Calculated properties

| Compound | Symmetry | Method | Remark | Energy of formation [eV per atom] |
|---|---|---|---|---|
| TiNb2Mo3 | P4/mmm | PET-MAD-S 1.6 (machine-learned potential) | - | -0.09 |
| Bi1 O6 Sn1 Sr2 | Fm-3m | HSE | doubtful: it includes the strain energy of another functional's geometry | -1.95 |
| Ag5 Au4 In1 | C2/m | GGA-PBEsol | - | -0.09 |
| Ag4 Bi3 Li2 Rb6 Sb1 | Cm | HSE | - | -0.34 |
| Ni2 Rh7 | P-31m | MACE-MPA-0 (machine-learned potential) | - | 0.03 |
| Sr5Ca3Ni2S12 | R32 | optPBE-vdW | doubtful: it includes the strain energy of another functional's geometry | -1.68 |
| Hf2RuSi2 | C2/m | optPBE-vdW | doubtful: it includes the strain energy of another functional's geometry | -0.78 |
| Hg1 S1 Se1 Zn1 | Cc | r²SCAN | doubtful: it includes the strain energy of another functional's geometry | -0.59 |